Formula	Symmetry	Theory	Theoretical direct gap E_g^dir [eV]
Mg2AgKF6	P4/mmm	HSE	5.57